First-principles data

Ca1 Ge4 O9 [C2] by r²SCAN => density 4.65 g/cm³, formation energy with respect to competing phases 27 meV/atom, crystal binding energy relative to isolated atoms 5.14 eV/atom [expt.: Ca1 Ge4 O9 (hexagonal): density 4.61 g/cm³]
H1 O2 Tl1 [Pmn2$_1$] by HSE => computed min. direct gap 1.17 eV